Computed values

Crystal	Symmetry	Method	Tuned share of exact exchange at short range [%]	Spread of the Wannier function that it's tuned on [Å²]
perovskite potassium zinc trifluoride	Pm-3m	an optimally tuned hybrid (PBE-based)	42.2	0.65